Computed values

Compound; Symmetry; System; Theory; Remark; Result; measured
hexagonal Ag3In; P6_3/mmc; -; LDA; doubtful: it includes the strain energy of another functional's geometry; ΔE_f -0.06 eV/atom; -
orthorhombic Ca2Ni2Zn (100) surface; Immm; 8.2 Å thin film; LDA; -; density of states within about 0.2 eV of the Fermi energy 0.576 states/eV per atom; -
tetragonal Ta2Sn (101) surface; I4/mmm; 9.8 Å thin film; HSE06; doubtful: it includes the strain energy of another functional's geometry; surface energy σ 2.60 J/m²; -
LuScO3; P63/mmc; -; HSE06; -; "a-axis lattice constant 3.521 Å; c 12.35 Å"; -
tetragonal tungstia (101) surface; P4/ncc; 6.6 Å thin film; MACE-MPA-0 (machine-learned potential); -; surface energy σ 0.80 J/m²; -
Fe4Pd3Pt2; Imm2; -; r2SCAN; -; mass per unit volume 12.28 g/cm^3; -
tetragonal CaNi2SiAs; I4mm; neutral arsenic on the nickel site (As_Ni), supercell size: 25 atoms, reference: pure elements; HSE06; doubtful: it includes the strain energy of another functional's geometry; formation energy E_f 1.78 eV; -
Mg3PtPd2; P4/mmm; (101) surface, 11.5 Å film; r2SCAN; -; work function Φ 3.66 eV; -
HfAs; R3m; neutral C interstitial, 28-atom cell, Hf-rich; r2SCAN; -; formation energy E_f 2.77 eV; -
La2Ir3ZnGe4; C222; neutral La vacancy, 30-atom cell, from the pure elements; HSE06; doubtful: it includes the strain energy of another functional's geometry; formation energy E_f 4.46 eV; -
trigonal dimagnesium silicate; P-3m1; bismuth substitutional on silicon (Bi_Si), 1 out of 6; TASK; -; "calculated largest spacing between adjacent energy levels near the Fermi level 3.830 eV; calculated HOMO-LUMO gap 0.882 eV"; undoped Mg2SiO4 (forsterite, Pnma): band gap 8.7 eV (300 K, normal-incidence specular reflectance)
orthorhombic TaNb3C2; Pmn2_1; -; HSE06; doubtful: it includes the strain energy of another functional's geometry; ΔE_f -0.72 eV/atom; -
triclinic ZnFePO5; P-1; neutral iron on the zinc site (Fe_Zn), 32-atom host supercell; AM05; doubtful: the moment doesn't fit the electron count, so bands are partly filled on this k-mesh; "total spin magnetic moment of the cell 4.141 μ_B; maximum local spin moment 3.741 μ_B"; -
tetragonal Sc3Ru2Au; P4/mmm; -; r2SCAN; -; "a-axis lattice constant 3.273 Å; c 9.686 Å; mass per unit volume 8.547 g/cm^3; mean nearest-neighbour distance 2.779 Å; mean Au–neighbor distance (14 nearest neighbors) 3.062 Å"; -
MnFe; P-3m1; -; PET-OMat-S (machine-learned potential); -; cell volume per atom 10.8 A^3/atom; -
Be2ZnHgS4; Pm; -; v2-sregTM; -; m_h* (harmonic average over directions) 0.894 m_0; -
orthorhombic Mn5FeCo6 (010) surface; Cmmm; 17.9 Å thin film; HISS; doubtful: the cells may be in different spin or electronic states, so their differences needn't come from the stated change; magnetization M 2.65 μ_B/atom; -
tetragonal In5GaP4As2; P-4m2; germanium substitutional on indium (Ge_In) (next to 2 As and 2 P), 1 out of 10; rMS-RPBEl; doubtful: it includes the strain energy of another functional's geometry; energy of substitution 1.13 eV; -
La3CSb; Pm-3m; -; SOGGA; -; "density of states within about 0.4 eV of the Fermi energy 0.708 states/eV per atom; G_VRH 42.28 GPa; E_VRH 105.6 GPa; c11 144.0 GPa; c12 33.09 GPa; c44 35.23 GPa"; -
tetragonal WRu2Al (110) surface; P4/mmm; 4.2 Å thin film; r2SCAN; -; "mean nearest-neighbour distance 2.558 Å; film thickness t from the outermost nuclear positions 2.268 Å; minimum nearest-neighbour distance 2.524 Å"; -
tetragonal Sc5CoNi4; P4/mmm; -; PBEsol; -; "density of states within about 0.2 eV of the Fermi energy 0.639 states/eV per atom; spin polarization near the Fermi level 3.75 %; G_VRH 55.41 GPa; E_VRH 144.2 GPa; c11 198.2 GPa; c12 80.31 GPa"; -
stannite-type copper zinc tin sulphide; -; manganese substitutional on copper (Mn_Cu), x_Mn = 25%; PBEsol; doubtful: the moment doesn't fit the electron count, so bands are partly filled on this k-mesh; "total spin magnetic moment of the cell 4.3 μ_B; maximum local spin moment 3.704 μ_B"; -
cubic In6Ga2PtO8; Fm-3m; cobalt substitutional on indium (Co_In), 1 out of 12; r2SCAN; -; "total spin magnetic moment of the cell 4 μ_B; maximum local spin moment 2.775 μ_B"; -
CaYPt2; P4/mmm; neutral Pt-on-Y antisite, 32-atom cell, from the pure elements; HSE06; doubtful: it includes the strain energy of another functional's geometry; formation energy E_f 2.38 eV; -